At the r2SCAN level, silver vanadium fluoride (Ag3VF7) (Cm, monoclinic) (on the lattice of Ag3MnF7) shows a magnetization M of 0.09 μB per atom.

At the PBEsol level, VPd3 intermetallic (P63/mmc, hexagonal) shows a magnetization M of 0.26 μB per atom.

At the r2SCAN+SOC level, CrSn2 intermetallic (P6222, hexagonal) (+1.5% biaxial strain in the (0001) plane) shows a magnetization M of 1.05 μB per atom.

According to r2SCAN, Au4CoGa (Cmmm) has a magnetization M of 0.33 μB per atom.

According to HSE06, potassium ruthenium bismuth oxide (KRuBi2O6) (R3, rhombohedral) has a magnetization M of 0.30 μB per atom.

According to r2SCAN, a 2D sheet of americium(III) oxychloride (AmOCl) has a magnetization M of 2.00 μB per atom.

At the r2SCAN level, RhCo7 intermetallic (Fm-3m, cubic) (+4.5% biaxial strain in the (001) plane, other dimensions held) shows a magnetization M of 1.80 μB per atom.

According to rVV10, niobium cobalt selenide (NbCoSe2) (P-4m2, tetragonal) (+1.2% biaxial strain in the (001) plane) has a magnetization M of 0.10 μB per atom.

At the r2SCAN level, BaCoC2O6 (R-3m) (spins alternating (10-10) planes) shows a magnetization M of 0.00 μB per atom.

According to vdW-DF2, FeMoS4Cl (P4/nmm, tetragonal) has a magnetization M of 0.00 μB per atom.

At the LDA level, barium vanadium oxide (BaVO3) (Pm-3m, cubic) (+3% uniaxial strain along [111]) (remark: doubtful) shows a magnetization M of 0.00 μB per atom.

At the HSE12s level, Ba3MnSb2O6 (P-3m1, trigonal) (at 9 GPa) shows a magnetization M of 0.37 μB per atom.